Relaxed structures from a DFT study of the step S-H* + MoO2Cl2 → S-MoO2Cl* + HCl on Ge(100)-(2×1), with one SH and one H on each dimer, and every SH on the same side of the row

They can include metastable forms, forms that only their symmetry keeps from distorting, and reference structures, such as a clean host or a free molecule. Many lattices were held, and may come from another functional. Learned potentials proposed many of the starting structures, and made any amorphous part.

A slab (1 Cl, 56 Ge, 23 H, 1 Mo, 2 O and 4 S atoms), relaxed in r2SCAN+rVV10 with the first 32 atoms held:
87
Lattice="11.3135 0 0 0 11.3135 0 0 0 23" pbc="T T F"
H 3.677 0.849 4.758
H 9.332 0.846 4.752
H 4.809 1.98 4.756
H 10.468 1.982 4.751
H 0.847 3.673 4.751
H 6.505 3.678 4.758
H 1.982 4.81 4.752
H 7.637 4.81 4.756
H 3.674 6.501 4.75
H 9.333 6.506 4.758
H 4.812 7.637 4.751
H 10.465 7.64 4.755
H 0.85 9.334 4.759
H 6.503 9.33 4.751
H 1.98 10.467 4.756
H 7.641 10.466 4.75
Ge 2.828 0 5.688
Ge 8.485 0 5.688
Ge 0 2.828 5.688
Ge 5.657 2.828 5.688
Ge 2.828 5.657 5.688
Ge 8.485 5.657 5.688
Ge 0 8.485 5.688
Ge 5.657 8.485 5.688
Ge 1.414 1.414 7.103
Ge 7.071 1.414 7.103
Ge 4.243 4.243 7.103
Ge 9.899 4.243 7.103
Ge 1.414 7.071 7.103
Ge 7.071 7.071 7.103
Ge 4.243 9.899 7.103
Ge 9.899 9.899 7.103
Ge 11.292 0.017 8.511
Ge 2.809 2.847 8.511
Ge 8.504 2.809 8.512
Ge 0.018 5.637 8.515
Ge 5.639 5.684 8.513
Ge 2.855 8.464 8.513
Ge 8.462 8.504 8.518
Ge 5.681 11.286 8.515
Ge 4.244 1.409 9.841
Ge 7.074 4.253 9.847
Ge 1.417 9.896 9.845
Ge 9.892 7.068 9.858
Ge 9.879 1.392 9.999
Ge 1.419 4.245 10
Ge 4.267 7.092 10.013
Ge 7.068 9.889 10.021
Ge 5.67 2.82 11.199
Ge 8.479 5.659 11.249
Ge 0.002 8.482 11.218
Ge 2.845 11.295 11.215
Ge 11.301 2.811 11.423
Ge 2.848 5.676 11.44
Ge 5.665 8.497 11.527
Ge 8.465 11.3 11.487
Ge 1.464 1.332 12.712
Ge 4.322 4.182 12.723
Ge 9.83 4.267 12.749
Ge 1.371 7.153 12.75
Ge 6.973 1.477 12.78
Ge 9.973 9.823 12.786
Ge 4.161 9.993 12.832
Ge 7.143 6.983 12.86
Ge 5.069 0.612 14.045
Ge 3.287 2.355 13.965
Ge 8 3.29 14.039
Ge 6.211 5.034 14.049
Ge 10.893 6.066 13.996
Ge 9.153 7.846 14.015
Ge 0.517 10.807 14.029
Ge 2.278 9.018 14.055
O 7.908 10.755 14.871
H 5.384 0.386 15.54
H 8.357 2.933 15.497
H 11.235 5.736 15.463
H 2.584 8.628 15.511
S 2.528 2.951 15.994
S 11.147 0.121 16.063
H 4.703 6.035 16.107
Cl 5.505 8.802 16.092
S 5.754 5.21 16.248
S 9.098 8.182 16.29
Mo 7.537 9.819 16.252
H 0.986 0.748 16.372
H 3.714 3.463 16.389
O 7.674 10.743 17.651

A slab (1 Cl, 56 Ge, 23 H, 1 Mo, 2 O and 4 S atoms), relaxed in rev-vdW-DF2 with the first 32 atoms held:
87
Lattice="11.3135 0 0 0 11.3135 0 0 0 23" pbc="T T F"
H 3.677 0.849 4.758
H 9.332 0.846 4.752
H 4.809 1.98 4.756
H 10.468 1.982 4.751
H 0.847 3.673 4.751
H 6.505 3.678 4.758
H 1.982 4.81 4.752
H 7.637 4.81 4.756
H 3.674 6.501 4.75
H 9.333 6.506 4.758
H 4.812 7.637 4.751
H 10.465 7.64 4.755
H 0.85 9.334 4.759
H 6.503 9.33 4.751
H 1.98 10.467 4.756
H 7.641 10.466 4.75
Ge 2.828 0 5.688
Ge 8.485 0 5.688
Ge 0 2.828 5.688
Ge 5.657 2.828 5.688
Ge 2.828 5.657 5.688
Ge 8.485 5.657 5.688
Ge 0 8.485 5.688
Ge 5.657 8.485 5.688
Ge 1.414 1.414 7.103
Ge 7.071 1.414 7.103
Ge 4.243 4.243 7.103
Ge 9.899 4.243 7.103
Ge 1.414 7.071 7.103
Ge 7.071 7.071 7.103
Ge 4.243 9.899 7.103
Ge 9.899 9.899 7.103
Ge 11.296 0.013 8.551
Ge 2.809 2.848 8.551
Ge 8.5 2.813 8.551
Ge 0.011 5.644 8.556
Ge 5.64 5.684 8.554
Ge 2.852 8.469 8.553
Ge 8.462 8.502 8.56
Ge 5.677 11.288 8.555
Ge 4.245 1.411 9.927
Ge 7.076 4.255 9.934
Ge 9.888 7.07 9.95
Ge 1.417 9.896 9.934
Ge 9.871 1.387 10.063
Ge 1.421 4.254 10.068
Ge 4.273 7.103 10.083
Ge 7.064 9.887 10.093
Ge 5.676 2.818 11.326
Ge 11.31 8.488 11.349
Ge 2.853 11.291 11.343
Ge 8.47 5.667 11.385
Ge 11.297 2.812 11.511
Ge 2.852 5.689 11.54
Ge 5.664 8.504 11.647
Ge 8.461 11.298 11.592
Ge 1.448 1.336 12.85
Ge 6.976 1.463 12.94
Ge 4.322 4.198 12.867
Ge 9.838 4.256 12.894
Ge 1.386 7.16 12.904
Ge 9.959 9.833 12.95
Ge 7.132 6.993 13.035
Ge 4.162 9.992 13.006
Ge 3.255 2.387 14.146
Ge 8.026 3.264 14.236
Ge 10.925 6.039 14.186
Ge 9.167 7.835 14.199
Ge 0.503 10.827 14.223
Ge 5.058 0.627 14.251
Ge 6.214 5.023 14.252
Ge 2.271 9.021 14.259
O 7.927 10.754 14.98
H 8.406 2.889 15.705
H 11.275 5.696 15.671
H 2.581 8.608 15.723
H 5.402 0.387 15.761
S 2.453 3.042 16.174
Cl 5.523 8.757 16.19
S 11.128 0.199 16.257
H 4.703 6.039 16.344
Mo 7.527 9.84 16.388
H 0.978 0.848 16.541
S 5.744 5.18 16.483
S 9.12 8.228 16.487
H 3.658 3.543 16.577
O 7.626 10.794 17.786

A slab (1 Cl, 56 Ge, 23 H, 1 Mo, 2 O and 4 S atoms), relaxed in PBEsol with the first 32 atoms held:
87
Lattice="11.3135 0 0 0 11.3135 0 0 0 23" pbc="T T F"
H 3.677 0.849 4.758
H 9.332 0.846 4.752
H 4.809 1.98 4.756
H 10.468 1.982 4.751
H 0.847 3.673 4.751
H 6.505 3.678 4.758
H 1.982 4.81 4.752
H 7.637 4.81 4.756
H 3.674 6.501 4.75
H 9.333 6.506 4.758
H 4.812 7.637 4.751
H 10.465 7.64 4.755
H 0.85 9.334 4.759
H 6.503 9.33 4.751
H 1.98 10.467 4.756
H 7.641 10.466 4.75
Ge 2.828 0 5.688
Ge 8.485 0 5.688
Ge 0 2.828 5.688
Ge 5.657 2.828 5.688
Ge 2.828 5.657 5.688
Ge 8.485 5.657 5.688
Ge 0 8.485 5.688
Ge 5.657 8.485 5.688
Ge 1.414 1.414 7.103
Ge 7.071 1.414 7.103
Ge 4.243 4.243 7.103
Ge 9.899 4.243 7.103
Ge 1.414 7.071 7.103
Ge 7.071 7.071 7.103
Ge 4.243 9.899 7.103
Ge 9.899 9.899 7.103
Ge 11.292 0.018 8.522
Ge 2.806 2.85 8.52
Ge 8.504 2.811 8.522
Ge 0.011 5.644 8.53
Ge 5.638 5.683 8.524
Ge 2.854 8.465 8.524
Ge 8.462 8.504 8.527
Ge 5.682 11.284 8.525
Ge 4.244 1.41 9.86
Ge 7.074 4.253 9.873
Ge 9.888 7.076 9.892
Ge 1.415 9.898 9.871
Ge 9.88 1.394 10.016
Ge 1.416 4.248 10.018
Ge 4.267 7.092 10.031
Ge 7.071 9.887 10.04
Ge 5.673 2.812 11.235
Ge 2.847 11.298 11.25
Ge 8.47 5.665 11.292
Ge 11.312 8.492 11.267
Ge 11.301 2.814 11.453
Ge 2.844 5.677 11.467
Ge 8.472 11.3 11.512
Ge 5.666 8.494 11.553
Ge 1.463 1.332 12.759
Ge 6.979 1.465 12.823
Ge 4.32 4.179 12.757
Ge 9.828 4.271 12.79
Ge 1.375 7.155 12.792
Ge 9.973 9.84 12.848
Ge 7.135 6.987 12.916
Ge 4.163 9.988 12.865
Ge 3.29 2.355 14.023
Ge 10.896 6.066 14.049
Ge 5.07 0.601 14.093
Ge 8 3.286 14.086
Ge 6.204 5.024 14.103
Ge 9.156 7.851 14.059
Ge 2.284 9.016 14.098
Ge 0.535 10.806 14.095
O 7.892 10.723 14.815
H 11.235 5.736 15.531
H 5.406 0.333 15.595
H 8.364 2.929 15.556
H 2.61 8.63 15.559
S 2.562 2.982 16.061
Cl 5.507 8.75 16.086
S 11.262 0.109 16.162
H 4.766 6.093 16.194
Mo 7.504 9.823 16.224
S 5.733 5.149 16.316
S 9.111 8.242 16.328
H 1.087 0.837 16.359
H 3.764 3.567 16.38
O 7.62 10.788 17.602
